First-principles data

Q: What does r²SCAN give for Sr<sub>2</sub>ZrTiO<sub>6</sub> in Fm-3m, No. 225?
A: The volume is 13 Å³ per atom.

Task: estimate the PBE result for Li<sub>7</sub>AgAuN<sub>3</sub> in R3m, No. 160.
Answer: bulk modulus B 65 GPa

Q: What does PBEsol give for Pt<sub>5</sub>Au<sub>3</sub>Ag<sub>2</sub> in P1, No. 1?
A: The volume is 16 Å³ per atom.

Q: What does HSE06@PBE give for a neutral O vacancy in sinoite (Si<sub>2</sub>N<sub>2</sub>O) (30-atom cell)?
A: The calculated largest gap near E<sub>F</sub> is 5.705 eV and the calculated gap between the highest occupied and lowest unoccupied levels is 5.705 eV.